Calculated properties

* In₄Ga₂Te₃Se₃ (No. 8), nanosheet, 2 monolayers: r2SCAN+rVV10 calculated min. direct gap 1.196 eV